{"compound": "ScInAlN3", "space_group": "P3m1", "method": "PET-MAD-S 1.6 (machine-learned potential)", "bulk modulus B [GPa]": 217}